First-principles data

According to r²SCAN, the Zn–N complex (Zn_Cu–N_O) in Cu₂O in Pn3̄m, No. 224 (charge state 0, C_3v symmetry) has an average distance between the defect N atom and 3 neighboring Cu atoms of 1.816 Å and a total spin magnetic moment of 0 Bohr magnetons.